Calculated properties

H-terminated Ge(100)-(2×1) with one H per dimer atom, reaction Ge-H* + ZrCp(NMe2)3 → Ge-NMe2* + ZrH(C5H5)(NMe2)2 (ligand's swap with surface hydrogen), 1.28 nm² cell; rev-vdW-DF2//r2SCAN+rVV10 (remark: not checked against measurements); precursor-state adsorption energy before reaction (negative = bound) -0.60 eV; ΔE_rxn from the separated reactants to the separated products 0.71 eV; pre-desorption reaction energy, from separated reactants to adsorbed products 0.28 eV; desorption energy of the gaseous product 0.44 eV
NH2-terminated α-cristobalite SiO2(101) at 4.9 NH2 nm⁻², etch step (*O)3Si(NH2) + H2O(g) → (*O)3Si(OH) + NH3(g) (H2O replacing NH2), 1.63 nm² cell; r2SCAN+rVV10 (remark: not checked against measurements; the surface is metastable, as it has a lower form); adsorption energy of the pre-reaction complex (negative if exothermic) -0.58 eV; ΔE (separated reactants → separated products) -0.37 eV; net energy change from separated reactants to separated products at the best site located -0.58 eV; energy change on forming the adsorbed products from the separated reactants -0.67 eV